First-principles data

With r2SCAN+rVV10, we obtain for Y8AsP3Te3 [R-3m] a tellurium electric field gradient (V_zz) of -4.21 ×10²¹ V/m² and a η_Q(Te) of 0.12.
Calculations on MgAu2Zn [I-4m2] with r2SCAN yield an interband imaginary permittivity ε″ at 0.5 eV of 22, an interband imaginary permittivity ε″ at 0.75 eV of 17, an interband imaginary permittivity ε″ at 1 eV of 37, an interband imaginary permittivity ε″ at 1.25 eV of 64, an interband imaginary permittivity ε″ at 1.5 eV of 43 and an interband imaginary permittivity ε″ at 2 eV of 18.
With r2SCAN, we obtain for U2Mn12P7 [P-6] a U 6d orbital occupancy per atom of 3.1, a U 5f orbital occupancy per atom of 3.0, an occupied U 5f band centre relative to E_F of -0.72 eV, a Mn 3d orbital occupancy per atom of 5.8, an occupied Mn 3d band centre relative to E_F of -2.79 eV and a P 3p orbital occupancy per atom of 3.9.
With r2SCAN+U, we obtain for CuSn(PO4)2 [P21/m] a Cu 3d orbital occupancy per atom of 9.2, a centre of gravity of the occupied Cu 3d states with respect to the top of the valence band of -2.83 eV, a Sn 5s orbital occupancy per atom of 0.6, a centre of gravity of the occupied Sn 5s states with respect to the top of the valence band of -8.01 eV, a Sn 5p orbital occupancy per atom of 0.9 and a centre of gravity of the occupied Sn 5p states with respect to the top of the valence band of -5.41 eV.
With r2SCAN+rVV10 shifted to the HSE06 gap, we obtain for C5H5Cs [Pnma] a n (E ∥ a, λ = 589 nm) of 1.73, a refractive index along the b axis at 589 nm of 1.85 and an index of refraction along c at a wavelength of 589 nm of 1.81.
With HSE06, we obtain for CuSbTe [C2/m] a calculated band gap of 0.1 eV.
With r2SCAN, we obtain for SrPd3Al5 [Cmcm] (remark: metallic, and in good metals electrons carry most of the heat) a B/G of 2.45, a longitudinal speed of sound of 5.26 km/s, a v_t of 2.70 km/s, a Debye-averaged speed of sound of 3.03 km/s, a Θ_D of 339 K and an amorphous limit of the lattice thermal conductivity of 0.84 W m-1 K-1.
With r2SCAN+rVV10, we obtain for K2NaScBi2 [Ibam] an average volume of potassium atoms by Bader partitioning of 26.0 Å3, an average volume of sodium atoms by Bader partitioning of 11.0 Å3, an average volume of scandium atoms by Bader partitioning of 14.7 Å3 and an average volume of bismuth atoms by Bader partitioning of 68.4 Å3.
Calculations on Na3Sr3AlP4 [P63mc] with r2SCAN+rVV10 yield a sodium electric field gradient (V_zz) of 1.20 ×10²¹ V/m², a η_Q(Na) of 0.76, an absolute value of the nuclear quadrupole coupling constant of sodium of 3.01 MHz, a max. NQR freq. (Na) of 1.65 MHz, a strontium electric field gradient (V_zz) of -3.66 ×10²¹ V/m² and a η_Q(Sr) of 0.72.
With r2SCAN, we obtain for Sc5ZrPd6 [Immm] a ρλ product along the least favorable axis of 11.2 ×10⁻¹⁶ Ω m².
With r2SCAN, we obtain for HfZnAl [P63/mmc] an absolute value of the nuclear quadrupole coupling constant of zinc of 6.96 MHz, a max. NQR freq. (Zn) of 2.09 MHz, an aluminum electric field gradient (V_zz) of 1.97 ×10²¹ V/m², a η_Q(Al) of 0.00, an absolute value of the nuclear quadrupole coupling constant of aluminum of 6.97 MHz and a max. NQR freq. (Al) of 2.09 MHz.
Calculations on Mn2Pu5S12 [C2/m] with r2SCAN yield a formation enthalpy of -1.7 eV/atom.
With r2SCAN+U, we obtain for TiV2MoO6 [R3] an n-type DOS effective mass of 26 m0, an effective density of states in the conduction band at 300 K of 3.4e+21 per cm³, an energy offset of the next same-spin conduction band of 0.52 eV, a valence-band hole effective mass of 15 m0, a DOS effective mass m*_DOS (holes) of 16 m0 and a hole effective density of states (Nv) at 300 K of 1.6e+21 per cm³.
With r2SCAN, we obtain for Sr2Rh2As2N [C2/m] an intensity reflection coefficient at 450 nm of 42 %, an intensity reflection coefficient at 550 nm of 45 %, an intensity reflection coefficient at 633 nm of 48 % and an intensity reflection coefficient at 650 nm of 49 %.
Calculations on Mn3Rh3Pt2 [Cmmm] with r2SCAN + SOC yield a magnetocrystalline anisotropy coefficient of 5.20 MJ/m³ and a magneto-crystalline anisotropy energy E_MCA of 1.2 meV per magnetic atom.
With r2SCAN+rVV10 shifted to the HSE06 gap, we obtain for C14H12O2Se [C2/c] a refractive index along the b axis at 589 nm of 1.74, a refractive index at 589 nm for light polarized at 29° to a of 1.86 and a refractive index (589 nm, 33° from c) of 2.00.
With r2SCAN, we obtain for TiVIn2 [P4/mmm] an average volume of titanium atoms by Bader partitioning of 14.0 Å3, an average volume of vanadium atoms by Bader partitioning of 14.5 Å3 and an average volume of indium atoms by Bader partitioning of 23.4 Å3.
With r2SCAN, we obtain for ScMnZn4 [F-43m] a density of electronic states at ε_F of 0.43 per eV per atom.
With r2SCAN+rVV10, we obtain for HfTeSe4 [P2/m] a stiffness coefficient c11 of 30.7 GPa, a stiffness coefficient c12 of 11.4 GPa, a stiffness coefficient c13 of 11.7 GPa, a stiffness coefficient c22 of 107 GPa, a stiffness coefficient c23 of 24.0 GPa and a stiffness coefficient c33 of 112 GPa.
With r2SCAN+rVV10 shifted to the HSE06 gap, we obtain for K2AgAuS2 [C2/m] a long-wavelength refractive index of 2.18, an optical dielectric constant of 4.76, a n at 589 nm of 2.30, a long-wavelength birefringence of 0.367, a birefringence Δn at 589 nm of 0.438 and an Abbe's number of 13.
Calculations on La2GaBi4 [P-4m2] with r2SCAN+rVV10 yield an unscreened Drude plasma energy of 4.28 eV, a smallest principal Drude plasma energy ħω_p of 1.04 eV, a lowest plasmon energy of 13.18 eV, an absorptance averaged over the solar spectrum in the opaque limit of 43 %, a light transmittance τ_v of a 10 nm layer of 23 % and a width of the hyperbolic frequency range of 0.56 eV.
With r2SCAN+U, we obtain for CrHPO3·2H2O [P212121] an O 2p orbital occupancy per atom of 5.0 and a centre of gravity of the occupied O 2p states with respect to the top of the valence band of -5.59 eV.
With r2SCAN, we obtain for HfTiAuIn [P4mm] a calculated band gap of 0.0 eV.
Calculations on Sr2Pd4CuGe3 [P-4m2] with r2SCAN yield a colour parameter L* of 79, an a* value of 4, a b* value of 10 and a chroma C* of 10.